RPBE//rev-vdW-DF2 predicts that CH$_3$CH$_2$CHC* dissociation to CH$_3$CHCHC* + H* at the (110) surface of molybdenum has an activation barrier from the adsorbed reactant of 0.39 eV.
rev-vdW-DF2 gives the reaction Ni(cyclo[CCHCHCHCH])(CH2CHCH2)* → Ni(CH2CHCH2)* + cyclo[CCHCHCHCH]* on Ni-terminated δ-Ni2Si(100) (axes b < a < c) (remark: this method missed its lab check) an activation barrier from the adsorbed reactant of 0.54 eV.
RPBE//rev-vdW-DF2 predicts that the splitting of an adsorbed C$_2$H$_2$ molecule into 2 CH adspecies on Rh(211) (remark: a much lower path may exist) has an activation barrier from the adsorbed reactant of 1.06 eV and an energy of the transition state relative to the gas-phase reactant of -1.19 eV.
optB88-vdW//rev-vdW-DF2 gives the reaction Ni(acac)* → Ni* + acac* on Al/Ni-terminated NiAl(110) precovered with 12.8 Al per nm² (0.94 nm² cell, acac: acetylacetonate) (remark: the same calculation in rev-vdW-DF2 missed its lab check on clean surfaces' barriers; an adsorbed state may be short-lived) an activation barrier from the adsorbed reactant of 0.11 eV.
optB88-vdW//rev-vdW-DF2 gives the reaction Si3H8* → SiH3SiH2SiH2* + H* on Si-terminated ZrSi2(021) (axes c < a < b) (remark: the same calculation in rev-vdW-DF2 missed its lab check; a pose with a barely broken bond is lower) an activation barrier from the adsorbed reactant of 0.25 eV.
r2SCAN+rVV10//rev-vdW-DF2 predicts that the reaction Ir(CH2CHCHCH2)(Cp)* → Ir(CH2CHCHCH2)* + (Cp)* on Ir(211) (remark: the same calculation in rev-vdW-DF2 missed its lab check; the saddle has no imaginary mode on a rigid slab; the barrier may be far too high, as the path may not begin at the reactant's lowest pose; DFT didn't follow the whole path) has an activation barrier from the adsorbed reactant of 1.03 eV and an energy of the transition state relative to the gas-phase reactant of -4.07 eV.
RPBE//rev-vdW-DF2 predicts that SiH$_2$N(CH$_3$)$_2$* → N(CH$_3$)$_2$* + SiH$_2$* on Si-terminated tetragonal MoSi$_2$(112) has an activation barrier from the adsorbed reactant of 0.33 eV.
rev-vdW-DF2 gives the reaction CH2CC* → CHCC* + H* on Si-terminated C49-TiSi2(021) (axes a < c < b) (remark: this method missed its lab check) an activation barrier from the adsorbed reactant of 0.92 eV.
optB88-vdW//rev-vdW-DF2 gives the reaction Ti(C2H5)(CH3)Cl2* → Ti(CH3)Cl2* + C2H5* on Al-terminated γ-TiAl(110) (remark: the same calculation in rev-vdW-DF2 missed its lab check) an activation barrier from the adsorbed reactant of 0.71 eV.
RPBE//rev-vdW-DF2 gives the decomposition of chemisorbed or physisorbed Ir(CH$_2$CHCH$_2$)(CO)$_3$ to surface-bound Ir(CH$_2$CHCH)(CO)$_3$ and H on Al/Ir-terminated IrAl(110) an activation barrier from the adsorbed reactant of 0.90 eV and an energy of the transition state relative to the gas-phase reactant of -0.79 eV.
optB88-vdW//rev-vdW-DF2 gives I loss from SiH$_3$I* to give SiH$_3$* and I* on the Si-terminated (210) facet of TiSi (axis convention b < c < a) (remark: the same calculation in rev-vdW-DF2 missed its lab check; it probably has a faster way to split) an activation barrier from the adsorbed reactant of 0.00 eV and an energy of the transition state relative to the gas-phase reactant of -1.68 eV.
rev-vdW-DF2 gives the TaN(10$\bar{1}$1) surface reaction Ta(NH)Cl$_4$* → Ta(NH)Cl$_3$* + Cl* (ε phase, N-terminated slab) (remark: this method missed its lab check; a bond is so stretched that an adsorbate may be little more than its pieces; the path may not begin at the reactant's pose) an activation barrier from the adsorbed reactant of 0.05 eV.